Simulation summary

With r²SCAN, we obtain for Sc3S (Cmcm, No. 63) an average Sc Bader charge of 0.60 e.

With r²SCAN, we obtain for La2CoZn16 (R3m, No. 160) an average La Bader charge of 1.40 e, an average Co Bader charge of -0.12 e and an average Zn Bader charge of -0.17 e.

With r²SCAN, we obtain for WAl5 (R-3c, No. 167) an average W Bader charge of -4.29 e and an average Al Bader charge of 0.86 e.

Calculations on K4Cu3PdF12 (P4_2/mmc, No. 131) with r2SCAN+U yield an average K Bader charge of 0.90 e, an average Cu Bader charge of 1.43 e, an average Pd Bader charge of 1.31 e and an average F Bader charge of -0.77 e.